{"compound": "Pu2Pt3Si5", "space_group": "Ibam", "method": "r2SCAN meta-GGA", "electrons per atom (filled shells, Pu 6d)": 2.6, "band centre from the Fermi level (filled shells, Pu 6d) [eV]": -4.00, "electrons per atom (filled shells, Pu 5f)": 5.4, "band centre from the Fermi level (filled shells, Pu 5f) [eV]": -1.20, "electrons per atom (filled shells, Pt 5d)": 8.9, "band centre from the Fermi level (filled shells, Pt 5d) [eV]": -4.86}
{"compound": "platinum", "space_group": "R-3m", "method": "r2SCAN meta-GGA", "electrons per atom (filled shells, Pt 5d)": 8.9, "band centre from the Fermi level (filled shells, Pt 5d) [eV]": -3.38}
{"compound": "KTl2Sb", "space_group": "Cmcm", "method": "r2SCAN+rVV10", "electrons per atom (filled shells, K 3p)": 6.0, "band centre from the Fermi level (filled shells, K 3p) [eV]": -15.49, "electrons per atom (filled shells, Tl 6s)": 1.7, "band centre from the Fermi level (filled shells, Tl 6s) [eV]": -6.18, "electrons per atom (filled shells, Tl 6p)": 1.6, "band centre from the Fermi level (filled shells, Tl 6p) [eV]": -3.26}
{"compound": "ScNiAs2", "space_group": "I4/mmm", "method": "r2SCAN meta-GGA", "electrons per atom (filled shells, As 4p)": 3.7, "band centre from the Fermi level (filled shells, As 4p) [eV]": -3.94}
{"compound": "Ba6MgSi2", "space_group": "Immm", "method": "r2SCAN meta-GGA", "electrons per atom (filled shells, Ba 5p)": 6.0, "band centre from the Fermi level (filled shells, Ba 5p) [eV]": -14.44, "electrons per atom (filled shells, Si 3p)": 4.0, "band centre from the Fermi level (filled shells, Si 3p) [eV]": -1.51}
{"compound": "SrCaInN", "space_group": "Cmcm", "method": "r2SCAN meta-GGA", "electrons per atom (filled shells, In 5s)": 1.3, "band centre from the Fermi level (filled shells, In 5s) [eV]": -5.10, "electrons per atom (filled shells, In 5p)": 2.3, "band centre from the Fermi level (filled shells, In 5p) [eV]": -1.58, "electrons per atom (filled shells, N 2p)": 4.8, "band centre from the Fermi level (filled shells, N 2p) [eV]": -1.14}
{"compound": "RaSr2Mn2Si4O14", "space_group": "C2", "method": "r2SCAN+U", "electrons per atom (filled shells, Mn 3d)": 4.9, "band centre from the valence band top (filled shells, Mn 3d) [eV]": -3.20, "electrons per atom (filled shells, Si 3p)": 0.9, "band centre from the valence band top (filled shells, Si 3p) [eV]": -5.39, "electrons per atom (filled shells, O 2p)": 5.2, "band centre from the valence band top (filled shells, O 2p) [eV]": -3.48}
{"compound": "SmTiO3Cl", "space_group": "C2/m", "method": "r2SCAN meta-GGA", "electrons per atom (filled shells, Cl 3p)": 5.5, "band centre from the valence band top (filled shells, Cl 3p) [eV]": -1.69}
{"compound": "C10H11N3O2S", "space_group": "Cc", "method": "r2SCAN+rVV10", "electrons per atom (filled shells, N 2p)": 3.6, "band centre from the valence band top (filled shells, N 2p) [eV]": -5.40, "electrons per atom (filled shells, S 3p)": 3.9, "band centre from the valence band top (filled shells, S 3p) [eV]": -2.82}
{"compound": "In(NH3)F3", "space_group": "Aem2", "method": "r2SCAN+rVV10", "electrons per atom (filled shells, In 5s)": 0.5, "band centre from the valence band top (filled shells, In 5s) [eV]": -4.35, "electrons per atom (filled shells, In 5p)": 0.6, "band centre from the valence band top (filled shells, In 5p) [eV]": -2.56, "electrons per atom (filled shells, N 2p)": 4.3, "band centre from the valence band top (filled shells, N 2p) [eV]": -3.67}
{"compound": "K3Tb2DyO6", "space_group": "C2/m", "method": "r2SCAN meta-GGA", "electrons per atom (filled shells, K 3p)": 6.0, "band centre from the valence band top (filled shells, K 3p) [eV]": -12.20, "electrons per atom (filled shells, Tb 5d)": 1.3, "band centre from the valence band top (filled shells, Tb 5d) [eV]": -1.61, "electrons per atom (filled shells, Dy 5d)": 1.3, "band centre from the valence band top (filled shells, Dy 5d) [eV]": -1.60}
{"compound": "PuOs2", "space_group": "Fd-3m", "method": "r2SCAN meta-GGA", "electrons per atom (filled shells, Pu 6d)": 2.6, "band centre from the Fermi level (filled shells, Pu 6d) [eV]": -3.21, "electrons per atom (filled shells, Pu 5f)": 5.3, "band centre from the Fermi level (filled shells, Pu 5f) [eV]": -1.27, "electrons per atom (filled shells, Os 5d)": 6.8, "band centre from the Fermi level (filled shells, Os 5d) [eV]": -3.08}
{"compound": "YPtSn2", "space_group": "P4/nmm", "method": "r2SCAN meta-GGA", "electrons per atom (filled shells, Sn 5p)": 2.7, "band centre from the Fermi level (filled shells, Sn 5p) [eV]": -3.49}
{"compound": "CaCl3F12", "space_group": "R3c", "method": "r2SCAN meta-GGA", "electrons per atom (filled shells, Cl 3p)": 3.2, "band centre from the Fermi level (filled shells, Cl 3p) [eV]": -5.19, "electrons per atom (filled shells, F 2p)": 5.4, "band centre from the Fermi level (filled shells, F 2p) [eV]": -2.76}
{"compound": "Mg2Pd3Cu2", "space_group": "C2/m", "method": "r2SCAN meta-GGA", "electrons per atom (filled shells, Pd 4d)": 9.6, "band centre from the Fermi level (filled shells, Pd 4d) [eV]": -3.01, "electrons per atom (filled shells, Cu 3d)": 9.8, "band centre from the Fermi level (filled shells, Cu 3d) [eV]": -2.66}
{"compound": "Hf5Co4Ru", "space_group": "P4/mmm", "method": "r2SCAN meta-GGA", "electrons per atom (filled shells, Hf 5d)": 3.1, "band centre from the Fermi level (filled shells, Hf 5d) [eV]": -2.68, "electrons per atom (filled shells, Co 3d)": 7.8, "band centre from the Fermi level (filled shells, Co 3d) [eV]": -2.51, "electrons per atom (filled shells, Ru 4d)": 7.4, "band centre from the Fermi level (filled shells, Ru 4d) [eV]": -2.83}
{"compound": "TlYSnBr6", "space_group": "P-31c", "method": "r2SCAN+rVV10", "electrons per atom (filled shells, Sn 5p)": 1.4, "electrons per atom (filled shells, Br 4p)": 5.4, "band centre from the valence band top (filled shells, Br 4p) [eV]": -2.38}
{"compound": "Ag4Au3Ga2", "space_group": "C2/m", "method": "r2SCAN meta-GGA", "electrons per atom (filled shells, Ag 4d)": 9.8, "band centre from the Fermi level (filled shells, Ag 4d) [eV]": -5.01, "electrons per atom (filled shells, Au 5d)": 9.7, "band centre from the Fermi level (filled shells, Au 5d) [eV]": -4.77, "electrons per atom (filled shells, Ga 4s)": 1.5, "band centre from the Fermi level (filled shells, Ga 4s) [eV]": -6.45}
{"compound": "Zr6ZnBi", "space_group": "Pm-3", "method": "r2SCAN meta-GGA", "electrons per atom (filled shells, Bi 6p)": 3.6, "band centre from the Fermi level (filled shells, Bi 6p) [eV]": -3.83}
{"compound": "Ca2SnBi4", "space_group": "I4/mmm", "method": "r2SCAN+rVV10", "electrons per atom (filled shells, Bi 6p)": 3.6, "band centre from the Fermi level (filled shells, Bi 6p) [eV]": -2.50}
{"compound": "Pd2AsSe3", "space_group": "C2/m", "method": "r2SCAN meta-GGA", "electrons per atom (filled shells, Pd 4d)": 8.9, "band centre from the Fermi level (filled shells, Pd 4d) [eV]": -3.52, "electrons per atom (filled shells, As 4s)": 1.8, "band centre from the Fermi level (filled shells, As 4s) [eV]": -10.51, "electrons per atom (filled shells, As 4p)": 3.2, "band centre from the Fermi level (filled shells, As 4p) [eV]": -3.33}
{"compound": "Pm2TeS2", "space_group": "P-3m1", "method": "r2SCAN+rVV10", "electrons per atom (filled shells, Pm 5d)": 1.8, "electrons per atom (filled shells, Te 5s)": 1.7, "band centre from the valence band top (filled shells, Te 5s) [eV]": -10.15, "electrons per atom (filled shells, Te 5p)": 4.7, "band centre from the valence band top (filled shells, Te 5p) [eV]": -1.63, "electrons per atom (filled shells, S 3p)": 4.7}
{"compound": "CaMnO(AsO4)", "space_group": "P212121", "method": "r2SCAN+U", "electrons per atom (filled shells, O 2p)": 5.1, "band centre from the valence band top (filled shells, O 2p) [eV]": -3.53}
{"compound": "BaBeUN3", "space_group": "P21/m", "method": "r2SCAN meta-GGA", "electrons per atom (filled shells, Ba 5p)": 5.9, "band centre from the valence band top (filled shells, Ba 5p) [eV]": -13.35, "electrons per atom (filled shells, U 6d)": 1.8, "band centre from the valence band top (filled shells, U 6d) [eV]": -3.71, "electrons per atom (filled shells, U 5f)": 2.7, "band centre from the valence band top (filled shells, U 5f) [eV]": -1.57}
{"compound": "ordered SrIn0.5Ga1.5", "space_group": "Fmmm", "method": "r2SCAN meta-GGA", "electrons per atom (filled shells, Ga 4p)": 2.6, "band centre from the Fermi level (filled shells, Ga 4p) [eV]": -2.11}
{"compound": "VPd15Sn4", "space_group": "P4/mmm", "method": "r2SCAN meta-GGA", "electrons per atom (filled shells, Sn 5p)": 2.4, "band centre from the Fermi level (filled shells, Sn 5p) [eV]": -4.40}
{"compound": "La3Ga5ZrO14", "space_group": "P321", "method": "r2SCAN meta-GGA", "electrons per atom (filled shells, La 5d)": 1.1, "band centre from the valence band top (filled shells, La 5d) [eV]": -2.08, "electrons per atom (filled shells, La 4f)": 0.2, "band centre from the valence band top (filled shells, La 4f) [eV]": -1.28, "electrons per atom (filled shells, Ga 4s)": 0.5, "band centre from the valence band top (filled shells, Ga 4s) [eV]": -4.96}
{"compound": "VCrFeGe", "space_group": "F-43m", "method": "r2SCAN meta-GGA", "electrons per atom (filled shells, Ge 4s)": 1.3, "band centre from the Fermi level (filled shells, Ge 4s) [eV]": -10.47, "electrons per atom (filled shells, Ge 4p)": 3.1, "band centre from the Fermi level (filled shells, Ge 4p) [eV]": -4.79}
{"compound": "NaCu4O(PO4)2Cl", "space_group": "P21/c", "method": "r2SCAN+U", "electrons per atom (filled shells, Cu 3d)": 9.2, "band centre from the valence band top (filled shells, Cu 3d) [eV]": -3.24, "electrons per atom (filled shells, P 3p)": 1.1, "band centre from the valence band top (filled shells, P 3p) [eV]": -5.37, "electrons per atom (filled shells, O 2p)": 5.1, "band centre from the valence band top (filled shells, O 2p) [eV]": -3.23}
{"compound": "EuFe2Si2", "space_group": "I4/mmm", "method": "r2SCAN meta-GGA", "electrons per atom (filled shells, Eu 5d)": 2.1, "band centre from the Fermi level (filled shells, Eu 5d) [eV]": -3.45, "electrons per atom (filled shells, Eu 4f)": 6.7, "band centre from the Fermi level (filled shells, Eu 4f) [eV]": -0.32, "electrons per atom (filled shells, Fe 3d)": 6.7, "band centre from the Fermi level (filled shells, Fe 3d) [eV]": -2.68}
{"compound": "YAlS3", "space_group": "Ama2", "method": "r2SCAN+rVV10", "electrons per atom (filled shells, Y 4d)": 1.7, "electrons per atom (filled shells, Al 3p)": 1.6, "electrons per atom (filled shells, S 3p)": 4.8, "band centre from the valence band top (filled shells, S 3p) [eV]": -1.79}
{"compound": "Mg12Zn6Ga", "space_group": "R-3", "method": "r2SCAN meta-GGA", "electrons per atom (filled shells, Zn 3d)": 10, "band centre from the Fermi level (filled shells, Zn 3d) [eV]": -7.52, "electrons per atom (filled shells, Ga 4s)": 1.7, "band centre from the Fermi level (filled shells, Ga 4s) [eV]": -6.22, "electrons per atom (filled shells, Ga 4p)": 3.8, "band centre from the Fermi level (filled shells, Ga 4p) [eV]": -2.62}